Calculated properties

Compound	Symmetry	Case	expt.	Theory	Calculated smallest direct gap [eV]
SnS	P3m1	under biaxial strain of +1.5% in the (0001) plane, other dimensions fixed	unstrained SnS (α, orthorhombic): smallest direct gap 1.3 eV	B3LYP	2.240
Ir2SbAsSe2	P21	-	-	HSE06 hybrid DFT	2.130
cristobalite-type AlPO4	I-4	-	-	DFT-LDA	5.665
Al2PSb	R3m	pressurized to 4 GPa	-	DFT (PBEsol)	0.528
β-SrCN2	R-3m	-	-	r2SCAN meta-GGA	4.514
RhBiSe	P213	on the lattice of RhSbSe	-	GW (G₀W₀@r2SCAN)	1.234
Cs2SnCl2I2	I4/mmm	+1.6% biaxial strain in the (100) plane	unstrained Cs2SnCl2I2 (I4/mmm): optical gap 2.62 eV (powder, diffuse reflectance)	DFT-LDA	1.137
MgPb2Se3	P-3m1	(0001) biaxial strain, ε = -1.2%	-	B3LYP	1.589